Computed values

* adsorbed MoF6 + adsorbed Si → adsorbed MoF5 + adsorbed SiF on Si-terminated Mo3Si(110): r²SCAN+rVV10//rev-vdW-DF2 (remark: this method puts whole depositions too far uphill) reaction energy (each species adsorbed separately) -1.07 eV
* reaction CHOH(a) → COH(a) + H(a) on IrSi(011), Si termination, b < a < c axis convention: optB88-vdW//rev-vdW-DF2 (remark: not checked against measurements) reaction energy (each species adsorbed separately) 0.26 eV
* amorphous Si3N4 film surface with NH2 and NH site densities of 4.3 and 4.3 nm⁻², respectively, reaction N-H* + MoCl5 → N-MoCl4* + HCl at a full inhibitor layer of pivalic acid (bound by tBuCOOH + NH2* → C5H9O2* + NH3; 3.4 per nm²), less one molecule per cell,, 1.16 nm² cell: r²SCAN+rVV10 (remark: not checked against measurements; its edge-sharing tetrahedra may be unusually reactive; one patch of a glass that a learned potential made; the slab has a lower form) reaction energy (from the separated reactants to the separated products) 0.02 eV
* conversion of the ring substituent C(CH3)2 to C(CH2)(CH3) in adsorbed cyclo[C(C(CH3)2)CHCHC(CH3)(O)CHCH], with release of H* onto Ru(10-11): r²SCAN+rVV10//rev-vdW-DF2 (remark: not checked against measurements) reaction energy (each species adsorbed separately) -0.58 eV